modified Tersoff (force field) gives 4H-Si in #194 (biaxially strained by +2% in the (11-20) plane) a strain-induced change in total energy of 10.03 meV per atom and an average in-plane stress (tensile positive) of 3.717 GPa.
MACE-MPA-0 (machine-learned potential) predicts that In2GaAlSb4 in Pmm2 (+2% uniaxial strain along [010], other dimensions held) has a strain-induced change in total energy of 3.123 meV per atom and a tension-positive uniaxial stress of 1.495 GPa.
PET-OMat-S (machine-learned potential) predicts that rutile SnO2 (+2.25% [100]/[001] shear strain) has a strain-induced change in total energy of 1.692 meV per atom and a shearing stress (τ) of 1.915 GPa.
PBE+D3(BJ) gives InGaSSe in #187 (+1.5% (0001) biaxial strain, out-of-plane dimension fixed) a strain-induced change in total energy of 3.576 meV per atom and an average in-plane stress (tensile positive) of 1.463 GPa.
r2SCAN meta-GGA gives In2AlAs2Sb in #156 (biaxially strained by -1.6% in the (0001) plane) a strain-induced change in total energy of 5.537 meV per atom and an average in-plane stress (tensile positive) of -1.964 GPa.
PET-OMat-S (machine-learned potential) predicts that hexagonal Pd2Ge in P-62m (+3% biaxial strain in the (10-10) plane) has a strain-induced change in total energy of 9.229 meV per atom and an average in-plane stress (tensile positive) of 2.946 GPa.
DFT-LDA gives SnS2 in #122 (biaxially strained by -3% in the (100) plane) a strain-induced change in total energy of 7.731 meV per atom and an average in-plane stress (tensile positive) of -1.640 GPa.
DFT (PBEsol) predicts that LaAgTa2O7 in #119 (under uniaxial strain of -3% in the [110] direction) has a strain-induced change in total energy of 6.712 meV per atom and a tension-positive uniaxial stress of -4.888 GPa.
PET-OMat-S (machine-learned potential) gives Sc5InN6 in C2/m (-1% biaxial strain in the (100) plane) a strain-induced change in total energy of 3.178 meV per atom and an average in-plane stress (tensile positive) of -4.350 GPa.
GFN1-xTB (tight binding) predicts that Sn3Ge4Si3 in #8 (biaxially strained by -1.6% in the (100) plane) has a strain-induced change in total energy of 4.802 meV per atom and an average in-plane stress (tensile positive) of -1.846 GPa.
SevenNet-l3i5 (machine-learned potential) predicts that Ga6AlP3As4 in R3m (+1% biaxial strain in the (0001) plane) has a strain-induced change in total energy of 1.915 meV per atom and an average in-plane stress (tensile positive) of 1.349 GPa.
DFT (PBEsol) predicts that Ba3HfTi2O9 in #38 (under uniaxial strain of -1.2% in the [001] direction) has a strain-induced change in total energy of 1.372 meV per atom and a tension-positive uniaxial stress of -2.489 GPa.